First-principles data

Au2In2SnBi in R3m, no. 160 was studied in PBEsol, where its near-Fermi-level density of states (DOS, window half-width ≈ 0.2 eV) equals 0.337 states/eV per atom, its G_VRH equals 14.83 GPa, its Hill-averaged Young's modulus equals 41.68 GPa, its c11 equals 93.52 GPa, its c12 equals 60.59 GPa and its c13 equals 65.53 GPa.
The (100) surface of VIr5 in Cmmm, no. 65 (t_film = 5.7 Å) was studied in PBEsol, where its near-Fermi-level density of states (DOS, window half-width ≈ 0.2 eV) equals 1.254 states/eV per atom.
Within r2SCAN+D3(BJ), the (110) surface of Mg4NbRh5 in P4/mmm (8.8 Å film) is found to have a near-Fermi-level density of states (DOS, window half-width ≈ 0.2 eV) of 0.549 states/eV per atom.
The (10-10) surface of MgRh3In2 in P-3m1, no. 164 (t_film = 3.9 Å) was studied in PBEsol, where its near-Fermi-level density of states (DOS, window half-width ≈ 0.2 eV) equals 1.183 states/eV per atom.
Within r2SCAN+SOC, the (100) surface of La2AgCu in Pmn21 (7.0 Å film) is found to have a near-Fermi-level density of states (DOS, window half-width ≈ 0.2 eV) of 0.990 states/eV per atom.
Within r²SCAN, the (101) surface of CaMg5La4 in P4/mmm (15.4 Å film) is found to have a near-Fermi-level density of states (DOS, window half-width ≈ 0.2 eV) of 1.004 states/eV per atom.
The (110) surface of Zr3Fe in P4/mmm (4.5 Å film) was studied in r²SCAN, where its near-Fermi-level density of states (DOS, window half-width ≈ 0.2 eV) equals 1.062 states/eV per atom and its spin polarisation of the electronic states near the Fermi level equals -24.99 %.
The (001) surface of CrP4 in C2/c, no. 15 (t_film = 7.9 Å) was studied in PBEsol (remark: doubtful), where its near-Fermi-level density of states (DOS, window half-width ≈ 0.2 eV) equals 0.337 states/eV per atom, its spin polarisation of the electronic states near the Fermi level equals 22.36 % and its maximum site-projected spin moment equals 1.011 Bohr magnetons.